{"formula": "monoclinic GeLi₂MgO₄", "sg": "C2/m", "xc": "DFT-PBEsol", "average distance from Li to its 6 nearest neighbors [Å]": 2.145}
{"formula": "monoclinic As₂LiNaSe₄", "sg": "Cm", "case": "m/n superlattice, m = 1, n = 1", "xc": "DFT-PBEsol", "average distance from Li to its 6 nearest neighbors [Å]": 2.771, "average distance from Na to its 6 nearest neighbors [Å]": 2.889}
{"formula": "monoclinic GeLiMgNaO₄", "sg": "Cm", "case": "m/n superlattice, m = 1, n = 1", "xc": "DFT-PBEsol", "average distance from Li to its 6 nearest neighbors [Å]": 2.270, "average distance from Na to its 6 nearest neighbors [Å]": 2.310}